Task: estimate the r²SCAN result for Ag7AuGe2Sb in Cm.
Answer: formation energy 0.1 eV atom⁻¹

Task: estimate the r²SCAN result for Hf<sub>2</sub>In<sub>4</sub>Ga in P4/mbm, no. 127.
Answer: cell length a 10.10 Å, c-axis length 3.041 Å, ρ 9.478 g/cm3, mean NN distance 2.941 Å and smallest interatomic separation 2.856 Å

Task: estimate the r²SCAN result for In3AlN3As in Pm.
Answer: DOS within ~0.4 eV of E<sub>F</sub> 0.133 states/eV per atom

Task: estimate the r²SCAN result for substitutional Ni on the Ga site in MAX-phase Ti<sub>2</sub>GaN (substituted fraction x = 1/8).
Answer: substitution energy E<sub>sub</sub> 1.1 eV

Q: What does r2SCAN+rVV10 give for Au substituting for Zr (8-fold site) in Mn5Si3-type Zr5Si3 in P63/mcm (1 in 20)?
A: The substitution energy E<sub>sub</sub> is 1.9 eV.

Task: estimate the HSE result for Ca substituting for Mg in MgCo2P2 in I4/mmm (1 in 5).
Answer: DOS within ~0.4 eV of E<sub>F</sub> 0.396 states/eV per atom

Q: What does optB88-vdW give for a neutral Zn vacancy defect in LaAgCuZn<sub>3</sub> in P-6m2, no. 187 (36-atom supercell, referenced to the pure elements) (remark: doubtful: it includes the strain energy of another functional's geometry)?
A: The defect formation enthalpy ΔH<sub>f</sub> is 1.0 eV.

Task: estimate the PET-OMAD-S (machine-learned potential) result for InAlGaP<sub>2</sub>As in C2, no. 5.
Answer: atomic volume 23 A^3/atom

Task: estimate the LDA result for a neutral Hg vacancy (site 2 of 2) in Hg3Zn5Te8 in Cm (32-atom cell, from the pure elements) (remark: doubtful: it includes the strain energy of another functional's geometry).
Answer: defect formation enthalpy ΔH<sub>f</sub> 1.8 eV

Task: estimate the r²SCAN result for substitutional Mo on the Cr site in KLiCrO<sub>4</sub> in I-4, no. 82 (substituted fraction x = 1/4).
Answer: calculated widest gap in the density of states around E<sub>F</sub> 3.417 eV and calculated occupied-unoccupied gap 3.417 eV

Q: What does r²SCAN give for ordered Sr<sub>0.5</sub>Ca<sub>0.5</sub>AuGa in C2/m, no. 12?
A: The atomic volume is 23 A^3/atom.

Task: estimate the optB88-vdW result for substitutional Sn on the Hf site in ferroelectric orthorhombic hafnium oxide (substituted fraction x = 1/8) (remark: doubtful: it includes the strain energy of another functional's geometry).
Answer: substitution energy E<sub>sub</sub> 6.4 eV